First-principles data

Q: What does DFT (r2SCAN) give for diffusion of the interstitial C along the (114)[1-10] symmetric tilt grain boundary in C11b WSi2 (remark: not checked against measurements)?
A: The defect segregation energy with respect to bulk WSi2 (negative = bound) is -2.94 eV.